[r²SCAN] cubic Zr₂MoCu in Fm3̄m, No. 225: electronic density of states near the Fermi level (within about 0.4 eV) = 0.692 states/eV per atom
[HSEsol] orthorhombic Ir₂NiCu₂Al₃ in Cmm2, No. 35, neutral antisite iridium on the copper sublattice (Ir(Cu)), 32-atom cell: electronic density of states near the Fermi level (within about 0.4 eV) = 0.333 states/eV per atom
[AM05] tetragonal SrAu₂ZnGa in I4̄m2, No. 119, gallium-site cadmium (Cd(Ga)), 1 in 5: electronic density of states near the Fermi level (within about 0.4 eV) = 0.449 states/eV per atom
[r2SCAN+SOC] trigonal Hf₃Zr₃C₂N₄ in P3m1, No. 156: electronic density of states near the Fermi level (within about 0.4 eV) = 0.255 states/eV per atom
[PBEsol] orthorhombic Sr₄SiGe₃ in Pmm2, No. 25: electronic density of states near the Fermi level (within about 0.4 eV) = 0.428 states/eV per atom
[r2SCAN+D3(BJ)-ATM] Sr2Mg2SiGe in P4mm, neutral N interstitial, 24-atom cell: electronic density of states near the Fermi level (within about 0.4 eV) = 0.243 states/eV per atom
[HSE06] hexagonal Y₄InSnC₂ in P6̄m2, No. 187: electronic density of states near the Fermi level (within about 0.4 eV) = 0.318 states/eV per atom
[r²SCAN] tetragonal ZrIr₂Pd in P4/mmm, No. 123, neutral antisite iridium on the zirconium sublattice (Ir(Zr)), 32-atom cell: electronic density of states near the Fermi level (within about 0.4 eV) = 0.840 states/eV per atom
[MS-B86bl] rhombohedral Ca₂Pd₃Bi in R3̄m, No. 166: electronic density of states near the Fermi level (within about 0.4 eV) = 0.439 states/eV per atom
[r²SCAN] tetragonal Fr₂CuF₅ in P4/mmm, No. 123, fluorine-site oxygen (O(F)) (5-fold site), 5% O (remark: doubtful: the cells may differ in a second way, such as a distortion that only some of them made, so their differences needn't come from the stated change): electronic density of states near the Fermi level (within about 0.4 eV) = 0.065 states/eV per atom, spin polarisation in the vicinity of the Fermi level = 39.92 %, total spin magnetic moment of the cell = 5 μB, maximum site-projected spin moment = 1.204 μB
[HSE06] tetragonal TiV₂Sn in P4₂/mmc, No. 131, titanium-site niobium (Nb(Ti)), 25% Nb (remark: doubtful: the cells may differ in a second way, such as a distortion that only some of them made, so their differences needn't come from the stated change): electronic density of states near the Fermi level (within about 0.4 eV) = 0.797 states/eV per atom
[PBEsol] Pt6PdNi8 in C2/m: electronic density of states near the Fermi level (within about 0.4 eV) = 1.472 states/eV per atom, spin polarisation in the vicinity of the Fermi level = -41.71 %, maximum site-projected spin moment = 0.735 μB
[mBEEF] orthorhombic Ca₂In₃ in Fdd2, No. 43: electronic density of states near the Fermi level (within about 0.4 eV) = 0.449 states/eV per atom
[HSE06] cubic Sr₃ZnN in Pm3̄m, No. 221, neutral zinc vacancy (V(Zn)), 35-atom cell: electronic density of states near the Fermi level (within about 0.4 eV) = 0.567 states/eV per atom
[PBEsol] cubic HfNiCuIn in F4̄3m, No. 216, hafnium-site scandium (Sc(Hf)), 1 in 8 (remark: doubtful: the average over energy may be far from the value at the Fermi level itself, and can even change the other way): electronic density of states near the Fermi level (within about 0.4 eV) = 0.464 states/eV per atom
[PBEsol] rhombohedral Nb₃Mo₄ in R3̄, No. 148: electronic density of states near the Fermi level (within about 0.4 eV) = 0.606 states/eV per atom, Voigt–Reuss–Hill shear modulus = 95.41 GPa, Young's modulus (Voigt–Reuss–Hill average) = 252.6 GPa, single-crystal elastic constant C11 = 358.8 GPa, single-crystal elastic constant C12 = 167.6 GPa, single-crystal elastic constant C13 = 189.8 GPa
[AM05] tetragonal Mg₄Co in I4/m, No. 87: electronic density of states near the Fermi level (within about 0.4 eV) = 0.572 states/eV per atom
[r2SCAN+D3(BJ)-ATM] monoclinic Pt₃SSe₃Te₂ in Cm, No. 8, neutral platinum vacancy (V(Pt)) (next to 5 Se and 1 Te), 27-atom cell (remark: doubtful: the average over energy may be far from the value at the Fermi level itself, and can even change the other way): electronic density of states near the Fermi level (within about 0.4 eV) = 0.237 states/eV per atom
[HSE06] orthorhombic Sc₄ZrNi₂Bi in Fmmm, No. 69, bismuth-site lead (Pb(Bi)), 1 in 4: electronic density of states near the Fermi level (within about 0.4 eV) = 0.651 states/eV per atom
[PBEsol] orthorhombic La₇Pt₂Te₂ in Imm2, No. 44, lanthanum-site zirconium (Zr(La)) (3-fold site), 1 in 21: electronic density of states near the Fermi level (within about 0.4 eV) = 1.110 states/eV per atom
[r²SCAN] tetragonal Ca₄Ir₄Ga₂SiGe in I4mm, No. 107: electronic density of states near the Fermi level (within about 0.4 eV) = 0.397 states/eV per atom, Voigt–Reuss–Hill shear modulus = 50.59 GPa, Young's modulus (Voigt–Reuss–Hill average) = 124.2 GPa, E_mix (ref. Ca₂Ir₂GaSi and Ca₂Ir₂GaGe, both P4mm) = -0.776 meV/atom, Poisson's ratio (Hill) = 0.227, longitudinal sound speed in the polycrystalline material = 4.262 km/s
[r2SCAN+D3(BJ)+SOC] monoclinic Hf₃TaNb₃C₇ in Cm, No. 8, neutral carbon vacancy (V(C)) (site 5 of 7), 42-atom cell: electronic density of states near the Fermi level (within about 0.4 eV) = 0.258 states/eV per atom
[PBEsol] hexagonal Y₇Pt₃ in P6₃mc, No. 186, neutral yttrium vacancy (V(Y)) (site 3 of 3), 40-atom cell: electronic density of states near the Fermi level (within about 0.4 eV) = 1.224 states/eV per atom
[mBEEF] orthorhombic Fe₁₁Co₂Pt₂Ni in Pmm2, No. 25, iron-site tungsten (W(Fe)) (site 5 of 7), 1 in 22: electronic density of states near the Fermi level (within about 0.4 eV) = 0.677 states/eV per atom, spin polarisation in the vicinity of the Fermi level = -50.89 %, total spin magnetic moment of the cell = 70.99 μB, maximum site-projected spin moment = 3.084 μB
[LDA] ZrRhAl5 in P4/mmm, neutral Rh interstitial, 28-atom cell: electronic density of states near the Fermi level (within about 0.4 eV) = 0.318 states/eV per atom
[LDA] tetragonal Sc₄Ga₅Al in P4/m, No. 83: electronic density of states near the Fermi level (within about 0.4 eV) = 0.499 states/eV per atom
[LDA (VWN)] L12 PdCu₃ in Pm3̄m, No. 221, palladium-site magnesium (Mg(Pd)), 1 in 8 (remark: doubtful): electronic density of states near the Fermi level (within about 0.4 eV) = 0.315 states/eV per atom
[optB88-vdW] hexagonal LaRh₆Sn₄ in P6̄m2, No. 187, tin-site indium (In(Sn)) (6-fold site), 12.5% In: electronic density of states near the Fermi level (within about 0.4 eV) = 0.527 states/eV per atom
[r²SCAN] tetragonal CaAg₂Ge₂ in I4/mmm, No. 139: electronic density of states near the Fermi level (within about 0.4 eV) = 0.304 states/eV per atom
[r²SCAN] orthorhombic ZrCoGa₂ in Cmcm, No. 63, neutral interstitial nitrogen atom (Nᵢ), 32-atom cell: electronic density of states near the Fermi level (within about 0.4 eV) = 0.494 states/eV per atom
[optB86b-vdW] Cr2Pd9Sb in P4/mmm: electronic density of states near the Fermi level (within about 0.4 eV) = 1.006 states/eV per atom, spin polarisation in the vicinity of the Fermi level = 47.01 %, maximum site-projected spin moment = 3.057 μB
[HSE06] tetragonal MgFePd₆ in P4/mmm, No. 123, magnesium-site cadmium (Cd(Mg)), 1 in 4: electronic density of states near the Fermi level (within about 0.4 eV) = 0.466 states/eV per atom, spin polarisation in the vicinity of the Fermi level = -39.14 %, total spin magnetic moment of the cell = 19.98 μB, maximum site-projected spin moment = 3.827 μB